{"formula": "Ba2Zn6Sn3", "sg": "P31m", "case": "neutral Zn interstitial, 33-atom cell, from the pure elements", "xc": "r2SCAN", "ΔEf [eV]": 0.20}
{"formula": "Pb7S5SeTe", "sg": "Cm", "case": "neutral Pb vacancy (site 4 of 7), 42-atom cell, from the pure elements", "xc": "r2SCAN", "ΔEf [eV]": 2.42}
{"formula": "monoclinic Ba2SrB2O6", "sg": "C2/m, #12", "case": "point defect Sr_Ba⁰, 33-atom supercell, referenced to the pure elements", "xc": "HSE06", "remark": "doubtful: it includes the strain energy of another functional's geometry", "ΔEf [eV]": 0.19}
{"formula": "tetragonal Ta4FeZn intermetallic", "sg": "P4/mcc, #124", "case": "point defect Fe_Zn⁰, 24-atom supercell, referenced to the pure elements", "xc": "optPBE-vdW", "remark": "doubtful: it includes the strain energy of another functional's geometry", "ΔEf [eV]": -0.46}
{"formula": "trigonal TaMo3S7Te", "sg": "P3m1, #156", "case": "point defect Ta_Mo⁰ (site 3 of 3), 36-atom supercell, referenced to the pure elements", "xc": "PET-OMAD-S (machine-learned potential)", "remark": "doubtful: it includes the strain energy of another functional's geometry", "ΔEf [eV]": -0.86}
{"formula": "Tl3TiOF5", "sg": "P1", "case": "neutral Tl vacancy (site 3 of 3), 30-atom cell, from the pure elements", "xc": "r2SCAN", "ΔEf [eV]": 2.72}
{"formula": "tetragonal Ba2Fe2OSe2F2", "sg": "I4/mmm, #139", "case": "point defect Fe_i⁰, 36-atom supercell, referenced to the pure elements", "xc": "r2SCAN", "ΔEf [eV]": 3.53}
{"formula": "InGa3P3As", "sg": "Cm", "case": "neutral P vacancy (site 1 of 4), 32-atom cell, from the pure elements", "xc": "HSE06", "remark": "doubtful: it includes the strain energy of another functional's geometry", "ΔEf [eV]": 4.15}
{"formula": "W3Mo2GeSi9", "sg": "Fmm2", "case": "neutral W vacancy (next to 10 Si), 45-atom cell, from the pure elements", "xc": "PET-OMat-S (machine-learned potential)", "ΔEf [eV]": 3.47}
{"formula": "rhombohedral silver technetium iodide (Ag2TcI6)", "sg": "R-3, #148", "case": "point defect Vac_Ag⁰, 36-atom supercell, referenced to the pure elements", "xc": "SG4", "remark": "doubtful: it includes the strain energy of another functional's geometry", "ΔEf [eV]": 0.42}
{"formula": "orthorhombic SnGe2SiO8", "sg": "Cmmm, #65", "case": "point defect Vac_Ge⁰, 24-atom supercell, referenced to the pure elements", "xc": "PBEsol", "ΔEf [eV]": 10.98}
{"formula": "monoclinic gallium titanium oxide (Ga2Ti2O7)", "sg": "P2_1/c, #14", "case": "point defect Vac_Ti⁰, 44-atom supercell, referenced to the pure elements", "xc": "HSE06", "remark": "doubtful: it includes the strain energy of another functional's geometry", "ΔEf [eV]": 13.61}
{"formula": "tetragonal CsRbMg2Bi2 intermetallic", "sg": "P4mm, #99", "case": "point defect Vac_Bi⁰ (site 2 of 2), 48-atom supercell, referenced to the pure elements", "xc": "WC", "remark": "doubtful: it includes the strain energy of another functional's geometry", "ΔEf [eV]": 3.15}
{"formula": "monoclinic ordered CdS0.2Te0.8", "sg": "Cm, #8", "case": "point defect Vac_Cd⁰ (site 3 of 5), 30-atom supercell, referenced to the pure elements", "xc": "PBEsol", "ΔEf [eV]": 2.44}
{"formula": "SrSi2-type barium silicide", "case": "point defect K_i⁰, Si-rich environment, 24 atoms per supercell", "xc": "PET-OMat-S (machine-learned potential)", "ΔEf [eV]": 4.13}
{"formula": "monoclinic yttrium tungsten oxide (YWO4)", "sg": "C2/c, #15", "case": "point defect Vac_W⁰, 24-atom supercell, referenced to the pure elements", "xc": "HSE06", "remark": "doubtful: it includes the strain energy of another functional's geometry", "ΔEf [eV]": 5.43}